## TlPbOI (C2/m), light: 405, lifetime: 1, gap: HSE06, bands: semilocal
AMSET (on r2SCAN's bands) results
electron mobility μn in the solar cell: 15.6 cm²/Vs
μh in the photovoltaic cell: 1.3 cm²/Vs

## Nb2CoP (No. 11)
r2SCAN meta-GGA results
magnetization M: 0.16 μB/atom

## Ti5Cu8Zn3 (No. 221)
r2SCAN meta-GGA results
atomic volume: 13.5 Å³/atom

## CoPd6AuSe4S4 (No. 81)
DFT (PBEsol) results
shear modulus G: 24 GPa
Young's modulus E: 69 GPa

## Zn2InCrS5 (No. 8)
r2SCAN+rVV10 results
computed Eg: 1.31 eV

## ZnMoO4 (zinc molybdate) (No. 13)
derived from AFQMC on cohesion (with the RPA's size correction) results
correlation contribution to E_coh: 2.83 eV atom⁻¹

## Sc2WMn6 (No. 141)
DFT (PBEsol) results
bulk modulus B0: 211 GPa

## Ta4C3 (111) surface (No. 91)
r2SCAN meta-GGA results
work function: 3.54 eV

## c-zirconium(IV) nitride
r2SCAN meta-GGA results
computed minimum vertical gap between the valence and conduction bands: 1.01 eV
experiment: band gap 1.6 eV (cubic (c-Zr3N4))

## HfWRu (No. 99)
r2SCAN meta-GGA results
ρ_calc: 15.50 g/cm^3
energy relative to competing phases: 113 meV atom⁻¹
E_coh per atom: 7.34 eV atom⁻¹
N(EF): 0.33 per eV per atom

## NaNi4O8 (C2/m), (001) surface
r2SCAN meta-GGA results
work function: 6.01 eV

## V5B4 (No. 139)
r2SCAN meta-GGA results
shear modulus G: 227 GPa
Young's modulus E: 526 GPa